First-principles data

[r²SCAN+rVV10] orthorhombic Ag2GeS3(010) grown on hexagonal ZnO(0001)A: ideal work of separation (W_sep) = 1.22 J m⁻², shortest interfacial contact distance = 1.77 angstrom, interfacial dipole energy = 0.244 eV
[r²SCAN+rVV10] tetragonal IrO2(100) grown on cubic Nb3Sn(110): ideal work of separation (W_sep) = 6.64 J m⁻², shortest interfacial contact distance = 1.96 angstrom, interfacial contact potential = 2.31 eV
[r²SCAN+rVV10] Pbcn W2C(010) on Pm-3m Ca3PN(110) (remark: this method failed a lab check: work of separation): ideal work of separation (W_sep) = 2.58 J m⁻²
[r²SCAN+rVV10] tetragonal AlGaAs2(100) [zincblende (110)] grown on cubic SrZrO3(110): ideal work of separation (W_sep) = 1.93 J m⁻², shortest interfacial contact distance = 1.78 angstrom, interfacial dipole energy = 1.97 eV
[r²SCAN+rVV10] R-3m Bi(01-12) on Cmce P(010) (remark: this method failed a lab check: work of separation): ideal work of separation (W_sep) = 0.448 J m⁻²
[r²SCAN+rVV10] cubic Fe(100) grown on tetragonal SrNb4O6(001): ideal work of separation (W_sep) = 2.55 J m⁻², shortest interfacial contact distance = 1.98 angstrom, interfacial contact potential = 0.716 eV
[r²SCAN+rVV10] trigonal MgO2H2(0001) grown on cubic Ge(100), coincidence cell 3: ideal work of separation (W_sep) = 0.219 J m⁻², shortest interfacial contact distance = 2.57 angstrom, interfacial dipole energy = -0.511 eV
[r²SCAN+rVV10] cubic AlAs(110) grown on cubic SiGe(110): ideal work of separation (W_sep) = 2.37 J m⁻², shortest interfacial contact distance = 2.38 angstrom, interfacial dipole energy = -0.435 eV
[r²SCAN+rVV10] monoclinic MoO2(10-1) grown on orthorhombic YSi(001): ideal work of separation (W_sep) = 1.75 J m⁻², shortest interfacial contact distance = 1.74 angstrom, interfacial contact potential = 3.00 eV
[r²SCAN+rVV10] C2/m NbSb2(20-1) on Fm-3m Cu(110), fit 4: ideal work of separation (W_sep) = 2.16 J m⁻², shortest interfacial contact distance = 2.44 angstrom, interfacial contact potential = 0.295 eV
[r²SCAN+rVV10] Pm-3m SrZrO3(100) on I41/amd HfSiO4(110): ideal work of separation (W_sep) = 1.54 J m⁻², shortest interfacial contact distance = 2.08 angstrom, interfacial dipole energy = -1.83 eV
[r²SCAN+rVV10] tetragonal Bi2O2Te(101) grown on rhombohedral KBiS2(11-20), coincidence cell 2: ideal work of separation (W_sep) = 0.587 J m⁻², shortest interfacial contact distance = 2.52 angstrom, interfacial dipole energy = -0.0288 eV
[r²SCAN+rVV10] monoclinic V2O5(001) grown on hexagonal InN(0001)A: ideal work of separation (W_sep) = 1.46 J m⁻², shortest interfacial contact distance = 1.39 angstrom
[r²SCAN+rVV10] tetragonal Sr2ZnN2(001) grown on cubic NaCl(100), coincidence cell 2: ideal work of separation (W_sep) = 0.298 J m⁻², shortest interfacial contact distance = 2.47 angstrom, interfacial dipole energy = -0.432 eV
[r²SCAN+rVV10] cubic Al(100) grown on tetragonal Ba2OTe(001) (remark: this method failed a lab check: work of separation): ideal work of separation (W_sep) = 0.473 J m⁻²
[r²SCAN+rVV10] cubic Si(100) grown on cubic NaCl(100): ideal work of separation (W_sep) = 0.372 J m⁻², shortest interfacial contact distance = 2.82 angstrom, interfacial dipole energy = 1.97 eV